In2 S3 in No. 167, Cu<sub>In</sub> center, on 1 of 12 sublattice sites
functional: HISS
calculated HOMO-LUMO gap: 1.052 eV
total magnetic moment per cell: 2 μ_B
largest atomic spin magnetic moment: 0.576 μ_B

stannite-type Cu<sub>2</sub>ZnSnSe<sub>4</sub>, Cr<sub>Cu</sub> center, on 1 of 8 sublattice sites
functional: DFT-PBEsol
remark: doubtful: the moment doesn't fit the electron count, so bands are partly filled on this k-mesh
calculated HOMO-LUMO gap: 0.000 eV

ordered Sb<sub>2</sub>Se<sub>0.5</sub>Te<sub>2.5</sub> in No. 8, V<sub>Te</sub><sup>0</sup> center (site 1 of 5), 30-site supercell
functional: rVV10
calculated HOMO-LUMO gap: 0.191 eV

rocksaline MgMoN<sub>2</sub>, La<sub>Mo</sub> center, on 1 of 8 sublattice sites
functional: r2SCAN+rVV10
calculated HOMO-LUMO gap: 0.000 eV

In5Al2Sb7 in Imm2, Si substituting for Sb (site 3 of 4), 1 in 14
functional: DFT (LDA)
calculated HOMO-LUMO gap: 0.000 eV

NiTi2O5 in Cmcm, N substituting for O (next to 1 Ni and 3 Ti), 1 in 30
functional: DFT-PBEsol
calculated HOMO-LUMO gap: 0.180 eV

chalcopyrite CdSiAs<sub>2</sub>, Y<sub>Cd</sub> center, on 1 of 8 sublattice sites
functional: r2SCANh
calculated HOMO-LUMO gap: 0.000 eV

Au1 Ba1 S3 Sc1 in No. 11
functional: DFT-PBEsol
calculated HOMO-LUMO gap: 0.057 eV

Ca3 O8 V2 in No. 12, Ge<sub>V</sub> center, on 1 of 8 sublattice sites
functional: RS-DDH
calculated HOMO-LUMO gap: 3.095 eV
total magnetic moment per cell: 1 μ_B
largest atomic spin magnetic moment: 0.774 μ_B

ordered WSSe<sub>0.5</sub>Te<sub>0.5</sub> in No. 156
functional: hybrid DFT (HSE06)
calculated HOMO-LUMO gap: 0.354 eV

24R-SiC in R3m, Se substituting for C (site 7 of 8), 3.12% Se
functional: SG4
calculated HOMO-LUMO gap: 0.000 eV

ordered In<sub>0.75</sub>Ga<sub>0.25</sub>P<sub>0.25</sub>As<sub>0.75</sub> in No. 1, Sb<sub>As</sub> center (next to 4 In), on 1 of 12 sublattice sites
functional: WC
remark: doubtful: the k-points may have missed a band edge, or a crossing of bands
calculated HOMO-LUMO gap: 0.031 eV